First-principles data

phosphorus substituted for silicon at the (114)[1-10] symmetrical tilt grain boundary in C11b-structured MoSi2, areal solute density 1/0.81 nm⁻² / RPBE (remark: not checked against measurements) / E_seg,min (from a substitutional site in bulk MoSi2, negative if bound) -0.34 eV